## a bilayer of GaSe-type In2SSe (Se-In-In-S from the bottom) on GaSe-type In2SSe (S-In-In-Se from the bottom) in AbbA BccB stacking, sites lettered from the bottom, anions in capitals
rev-vdW-DF2 results
remark: not checked against measurements; sensitive to the choice of valence shells
vertical separation between the closest atomic planes of neighboring layers: 3.041 Å

## bilayer of α-In2Se3-type Ga2Te3 (fourfold side up) on α-In2Se3-type Ga2Te3 (fourfold side down) in AbBcA BcAaB stacking, atomic planes listed from the bottom, A/B/C for anions and a/b/c for cations
DFT-LDA results
remark: not checked against measurements; rough, as the gap is nearly or fully closed; a layer's own planes slip at some shifts, so it may keep its form only by symmetry
vertical separation between the closest atomic planes of neighboring layers: 2.807 Å
interlayer shear phonon frequency with the layers treated as rigid: 16.8 cm-1
LB mode frequency (rigid-layer approximation): 21.8 cm-1

## antiparallel bilayer of Bi2Se3 in AbCaB CbAcB stacking, atomic planes listed from the bottom, A/B/C for anions and a/b/c for cations
optB86b-vdW results
remark: not checked against measurements; sensitive to the choice of valence shells
vertical separation between the closest atomic planes of neighboring layers: 2.741 Å

## AcBbA BcCaB-stacked bilayer In₂S₃ (α-In₂Se₃ structure) with the tetrahedral sides facing each other, at 4 GPa vertical pressure, sites listed from the bottom up, capitals for anions
optB86b-vdW results
remark: not checked against measurements; a layer's own planes slip at some shifts, so it may keep its form only by symmetry
vertical separation between the closest atomic planes of neighboring layers: 2.527 Å
electrostatic potential jump from the vacuum below to the vacuum above: 21.5 mV
interlayer shear phonon frequency with the layers treated as rigid: 25.9 cm-1
LB mode frequency (rigid-layer approximation): 44.1 cm-1
interlayer electrostatic potential difference (top minus bottom, averaged over each layer's atoms): 24.7 mV